crystal; symmetry; system; theory; remark; result
Na3Sr2CaSb2Bi (010); Amm2; 13.9 Å film; HISS; -; theoretical electronic band gap 0.93 eV
Sn2HgS3; I4/mmm; -; SevenNet-l3i5 (machine-learned potential); -; atomic volume 24.0 A^3/atom
galena (PbS); Fm-3m; Mn substituting for Pb, 1 in 16; r2SCAN meta-GGA; -; "total magnetic moment per cell 5.002 μB; maximum spin magnetic moment on a single atom 4.457 μB"
La2Rh4ZnGe3; P-4m2; neutral antisite rhodium on the germanium sublattice (Rh_Ge) (5-fold site), 30-atom cell; r2SCAN meta-GGA; -; "average outward breathing displacement of the defect's nearest neighbours 0.056 Å; largest host-atom relaxation distance 0.357 Å"
La4Pd2Sn5 (110); C2/m; 4.3 Å film; DFT (PBEsol); -; γ_surf 1.14 J/m²
Hf6C5O; C2/m; (010) surface, 14.6 Å film; HSEsol; -; N(E) within ~0.2 eV of E_F 0.222 states/eV per atom
Zn4SnGeO8; I-4m2; bismuth dopant on a zinc site (Bi_Zn), 1 in 8; DFT (PBEsol); doubtful; substitutional energy 2.37 eV
Zn2InAl2; I4/mmm; (100) surface, 4.0 Å film; BEEF-vdW; -; electron work function 4.39 eV
MgZrZn2; Fm-3m; (110) surface, 20.7 Å film; HSEsol; doubtful: it includes the strain energy of another functional's geometry; γ_surf 1.37 J/m²
Ca2NCl (11-20); P6_3/mmc; 3.6 Å film; MACE-MPA-0 (machine-learned potential); -; γ_surf 0.67 J/m²
Ga4Al3As7; C2; neutral arsenic vacancy (V_As) (site 4 of 4), 56-atom cell, from the pure elements; DFT (PBEsol); -; defect formation energy 3.51 eV
TaNb2 (001); I4/mmm; 4.9 Å film; r2SCAN meta-GGA; -; γ_surf 2.37 J/m²
PbCd2Se3 (010); C2/c; 6.2 Å film; HSE06 hybrid DFT; -; γ_surf 0.47 J/m²
SnGePt2O8; Immm; -; BEEF-vdW; doubtful: the cell and its end members may not have kept one structure; ΔH_mix relative to SnPtO4 (Cmmm) and GePtO4 (Cmmm) 12.98 meV atom⁻¹
Ru7B3; P6_3mc; platinum dopant on a ruthenium site (Pt_Ru) (site 1 of 3), 1 in 28; HSE06 hybrid DFT; -; N(E) within ~0.4 eV of E_F 0.577 states/eV per atom
Sr2CdTeO6; C2/m; (010) surface, 8.6 Å film; DFT (PBEsol); -; valence band maximum below the vacuum level 6.14 eV
Hg6TeSSe4; Cm; -; r²SCAN0; doubtful: it includes the strain energy of another functional's geometry; ΔH_mix relative to Hg3SSe2 (Cmc21) and Hg3TeSe2 (Cmc21) 3.897 meV atom⁻¹
MgBiO3 (11-20); R-3; 8.4 Å film; HISS+SOC; -; electron affinity χ 4.50 eV
HfPtSi; Pnma; niobium dopant on a hafnium site (Nb_Hf), 1 in 8; r2SCAN meta-GGA; -; substitutional energy 0.91 eV
CrIr2Zn; P4/mmm; (110) surface, 7.7 Å film; DFT (PBEsol); -; γ_surf 2.82 J/m²
Mg4CdZn3O8; Pm; neutral magnesium vacancy (V_Mg) (site 2 of 4), 32-atom cell, from the pure elements; DFT (PBEsol); -; defect formation energy 8.24 eV
LiZn2GaSe4; I-42m; Sn substituting for Ga, 1 in 4; MACE-MPA-0 (machine-learned potential); -; substitutional energy 1.21 eV
Sc5Bi4Te; I4/m; neutral interstitial oxygen atom (O_i), 30-atom cell; N12; -; N(E) within ~0.4 eV of E_F 0.317 states/eV per atom
NaBi3O4Br2; Amm2; (110) surface, 7.8 Å film; DFT (PBEsol); -; electron affinity χ 3.15 eV
MgSc4AgZn2 (11-20); R-3m; 11.9 Å film; DFT-LDA; -; N(E) within ~0.2 eV of E_F 1.156 states/eV per atom
SiBi4Se7; P-3m1; tellurium dopant on a bismuth site (Te_Bi) (site 1 of 2), 1 in 12; PET-OMat-S (machine-learned potential); doubtful: it includes the strain energy of another functional's geometry; substitutional energy 1.46 eV
InSnBr3; R-3; (10-10) surface, 4.5 Å film; DFT (PBEsol); -; valence band maximum below the vacuum level 5.80 eV
LiCNS; Pnma; neutral antisite carbon on the sulfur sublattice (C_S), 32-atom cell; SCAN; -; "total magnetic moment per cell 2 μB; maximum spin magnetic moment on a single atom 0.677 μB"
In2AsBi (110); I-42d; 6.9 Å film; HSE06 hybrid DFT; -; valence band maximum below the vacuum level 4.74 eV
NaCrSe2 (11-20); R3m; 9.3 Å film; DFT (PBEsol); -; net magnetic moment μ 0.75 Bohr magnetons per atom
Fe5Si; P4/mmm; -; r2SCAN meta-GGA; -; "N(E) within ~0.4 eV of E_F 0.725 states/eV per atom; DOS spin polarization near E_F -44.82 %; maximum spin magnetic moment on a single atom 2.639 μB"
Pd9Sn2Bi; P4/mmm; lead dopant on a tin site (Pb_Sn), 1 in 4; SevenNet-l3i5 (machine-learned potential); -; substitutional energy 0.90 eV